Computed values

## LaO₂ (space group C2/m), P_O center (5-fold site), 1 out of 36
HSE06 hybrid DFT results
a: 6.870 angstrom
lattice constant b: 4.092 angstrom
unit cell dimension c: 6.760 angstrom
mean shortest interatomic distance from the doping site: 1.609 angstrom
change in average atomic volume: 1.929 %

## GaScO₃ (space group R3c)
r2SCAN meta-GGA results
theoretical energy band gap: 4.6 eV

## Ni₂AgCuIn₂ (space group P3m1)
MACE-MPA-0 (machine-learned potential) results
mean atomic volume: 16 Å3/atom

## ScHfP₂ (space group R3̄m), (101̄0) slab, 10.6 Å slab
HSE06 hybrid DFT results
theoretical energy band gap: 0.0 eV

## VNbO₄ (space group Cmm2), (100) slab, 13.1 Å slab
PET-OMat-S (machine-learned potential) results
surface energy per unit area: 1.1 J/m^2

## Pd₅Au₂Ag (space group Pbam)
HSE06 hybrid DFT results
electronic DOS in a window of about ±0.4 eV centered on the Fermi energy: 0.593 states/eV per atom

## TiMo5N6 (space group I4/mmm)
MACE-MPA-0 (machine-learned potential) results
transverse elastic wave velocity in the polycrystal: 3.545 km s⁻¹
Debye temperature from elastic wave velocities: 517.1 K

## PtPd₂Ag₆ (space group C2/m), Au_Ag center (next to 8 Ag, 1 Pd and 3 Pt), Au doping level: 16.7%
MS-B86bl results
electronic DOS in a window of about ±0.4 eV centered on the Fermi energy: 0.362 states/eV per atom